Q: What does DFT-r2SCAN give for kagome FeSn (P6/mmm) (at 600 K) (remark: metallic, and in good metals electrons carry most of the heat; by PBEsol, their part is 24 W/(m K) at 300 K; the lattice part leaves out scattering by electrons, so may be too high)?
A: The lattice contribution to the thermal conductivity is 2.8 W/m·K, the isotopically pure lattice thermal conductivity is 2.9 W/m·K, the lattice thermal conductivity at a crystallite size of 100 nm is 2.3 W/m·K, the thermal diffusivity of the lattice is 1.3 mm²/s, the C<sub>V</sub> per unit volume is 2.22 MJ/(m³ K) and the mode-heat-capacity-weighted average anharmonic linewidth as a percentage of frequency is 3.4.

Task: estimate the DFT-r2SCAN result for scandium vanadate (P2/c, no. 13) (at 300 K).
Answer: lattice contribution to the thermal conductivity 3.2 W/m·K, isotopically pure lattice thermal conductivity 3.2 W/m·K, lattice thermal conductivity at a crystallite size of 100 nm 3.0 W/m·K, thermal diffusivity of the lattice 1.1 mm²/s, C<sub>V</sub> per unit volume 2.96 MJ/(m³ K) and mode-heat-capacity-weighted average anharmonic linewidth as a percentage of frequency 4.8

Task: estimate the DFT-r2SCAN result for LaCN<sub>2</sub>Cl (P2<sub>1</sub>/m, no. 11) (at 300 K).
Answer: lattice contribution to the thermal conductivity 3.7 W/m·K, isotopically pure lattice thermal conductivity 3.7 W/m·K, lattice thermal conductivity at a crystallite size of 100 nm 2.8 W/m·K, thermal diffusivity of the lattice 1.9 mm²/s, C<sub>V</sub> per unit volume 1.91 MJ/(m³ K) and mode-heat-capacity-weighted average anharmonic linewidth as a percentage of frequency 2.0

Task: estimate the DFT-r2SCAN result for YBaGe<sub>4</sub>N<sub>7</sub> (P6<sub>3</sub>mc, no. 186) (at 300 K).
Answer: lattice contribution to the thermal conductivity 7.1 W/m·K, isotopically pure lattice thermal conductivity 7.2 W/m·K, lattice thermal conductivity at a crystallite size of 100 nm 4.1 W/m·K, thermal diffusivity of the lattice 3.2 mm²/s, C<sub>V</sub> per unit volume 2.22 MJ/(m³ K) and mode-heat-capacity-weighted average anharmonic linewidth as a percentage of frequency 1.1